Calculated properties

Pb2Ti4O9ClF [Cm] by PBEsol (remark: doubtful: the cell and its end members may not have kept one structure) -> energy of mixing from Pb2Ti4O9F2 and Pb2Ti4O9Cl2 in the C2/m structure -4.294 meV/atom